- α-Al2O3 (R-3c), Cr on Al's site, charge 0, spin 3/2, about C3 symmetry, nucleus: Al with 6 O at 1.85 to 1.97 Å, 2.8 Å from the atom with the most spin, mean of 3 alike: DD-PBE0 on HSE06 geometries (remark: the isotropic part lacks core polarization) isotropic ²⁷Al HFCC 3.14 MHz, axial hyperfine coupling constant b of ²⁷Al with A∥ = a + 2b 0.91 MHz
- wurtzite AlN (P63mc), N on Al's site, charge +1, spin 1/2, about Cs symmetry, nucleus: Al with 4 N at 1.86 to 1.98 Å, 2.85 Å from the atom with the most spin, mean of 2 alike: DD-PBE0 on HSE06 geometries (remark: the isotropic part lacks core polarization) isotropic ²⁷Al HFCC 6.05 MHz, axial hyperfine coupling constant b of ²⁷Al with A∥ = a + 2b 1.52 MHz